AlH(CH3)(a) → AlH(a) + CH3(a), RuAl(110), Al/Ru termination was studied in RPBE//rev-vdW-DF2 (remark: this method puts whole depositions too far uphill), where its reaction energy (each species adsorbed separately) equals 1.08 eV. Within r2SCAN+rVV10, the ligand transfer F* + SiBr4 → Br* + SiFBr3, which hands Br to a top Al atom (originally bonded to 5 F) on 5-fold site of α-AlF3(01-12) (surface unit cell of 1.92 nm²) (remark: not checked against measurements; the ligand ends on another atom) is found to have a reaction energy (from the most strongly bound state found to the separated products) of 1.08 eV. the reaction Zr(CH3)2(Cp)* → Zr(CH3)(Cp)* + CH3* on Al-terminated D023-ZrAl3(110) was studied in RPBE//rev-vdW-DF2 (remark: this method puts whole depositions too far uphill), where its reaction energy (each species adsorbed separately) equals -0.57 eV. Within RPBE//rev-vdW-DF2, the loss of one H atom from adsorbed HCN to the Ir(100) surface, leaving CN* and H* (remark: not checked against measurements) is found to have a reaction energy (each species adsorbed separately) of 0.03 eV. the reaction SiCH3* + H* → CH4* + Si* on Si/Ti-terminated Ti5Si3(0001) was studied in RPBE//rev-vdW-DF2 (remark: not checked against measurements; the program warned about an electronic state), where its reaction energy (each species adsorbed separately) equals 1.09 eV. Within r2SCAN on r2SCAN+rVV10 geometries, the reaction Si-O + HCl → Si-Cl + H-O of one molecule with one Si-O bond in amorphous SiO2 of low density (at one 1.63 Å bond picked as typical, with the attacked Si bonded to 4 O, and the leaving O to 2 Si at an angle of 127° to the bond) (remark: the same calculation in r2SCAN+rVV10 missed its lab check on reaction energies; the glass is a bond-switching model) is found to have a reaction energy (from the free gas and the empty glass, negative if favourable) of 1.34 eV. Within rev-vdW-DF2, the reaction Hf(N(CH3)2)(NH2)(Cp)* + H* → Hf(NH2)(Cp)* + HN(CH3)2* on Hf/N-terminated HfN(100) (remark: this method puts whole depositions too far uphill) is found to have a reaction energy (each species adsorbed separately) of 0.89 eV. The reaction In-O + HBr → In-Br + H-O of one molecule with one In-O bond in amorphous In2O3 (at one 2.24 Å bond picked for a low transition state, with the attacked In bonded to 5 O, and the leaving O to 4 In at angles of 97°, 101° and 135° to the bond) was studied in r2SCAN+rVV10 (remark: this method missed its lab check on reaction energies; a learned potential made the glass; other bonds change too; the search is unsure in glasses with a metal; the molecule falls apart with no barrier), where its reaction energy (from the free gas and the empty glass, negative if favourable) equals 0.65 eV. Within RPBE//rev-vdW-DF2, the reaction Ta(HN(CH3)2)(N(CH3)2)3N* → Ta(N(CH3)2)3N* + HN(CH3)2* on N-terminated ε-TaN(10-11) (remark: this method puts whole depositions too far uphill) is found to have a reaction energy (each species adsorbed separately) of -2.27 eV. Within rev-vdW-DF2, the reaction Sc(N(CH3)2)2* → Sc(N(CH3)2)* + N(CH3)2* on Sc/Si-terminated ScSi(010) (axes c < a < b) (remark: this method puts whole depositions too far uphill) is found to have a reaction energy (each species adsorbed separately) of 0.96 eV. The reaction Te (adatom) + Si (top layer) → Te (top layer) + Si (adatom) (an adatom's exchange into the top layer) on clean Si0.75Ge0.25(001)-(2×1) with a_in-plane = a_Si (ε = −1.0%) (surface cell area 2.36 nm²) was studied in RPBE//r2SCAN+rVV10 (remark: not checked against measurements; a bare dimer is flat rather than buckled in some state; one random arrangement of the alloy), where its reaction energy equals 0.85 eV. Within rev-vdW-DF2, the reaction Mo(NH3)P(PF3)4* → Mo(NH3)P(PF3)3* + PF3* on Mo/N-terminated β-Mo2N(001) (remark: this method puts whole depositions too far uphill) is found to have a reaction energy (each species adsorbed separately) of -0.89 eV. the reaction CH2CHCH* → C2H2* + CH2* on Co/Si-terminated CoSi2(110) was studied in rev-vdW-DF2 (remark: not checked against measurements), where its reaction energy (each species adsorbed separately) equals 0.01 eV. Within r2SCAN+rVV10//rev-vdW-DF2, the reaction TiF4* + SiI3* → TiF3* + SiFI3* on TiSi2(131) (C54) with a mixed Si/Ti termination (axis convention a < b < c) (remark: this method puts whole depositions too far uphill; an adsorbate has partly split; close to its periodic image, so may depend on the cell's size) is found to have a reaction energy (each species adsorbed separately) of 0.15 eV. The reaction Si-H + HBr → Si-Br + H2 of one molecule with one Si-H bond in amorphous Si:H at 10 at.% H concentration (cell composition H12Si108) (average of 3 typical bonds) was studied in rev-vdW-DF2 on r2SCAN+rVV10 geometries (remark: the same calculation in r2SCAN+rVV10 missed its lab check on reaction energies; a learned potential made the glass; some cells of the glass have a lower form), where its reaction energy (from the free gas and the empty glass, with the by-product removed to the gas, negative if favourable) equals -0.30 eV. Within RPBE//rev-vdW-DF2, the reaction Hf(N(CH3)2)3(Cp)* + H* → Hf(N(CH3)2)2(Cp)* + HN(CH3)2* on Si-terminated HfSi(210) (axes b < c < a) (remark: this method puts whole depositions too far uphill) is found to have a reaction energy (each species adsorbed separately) of -1.61 eV.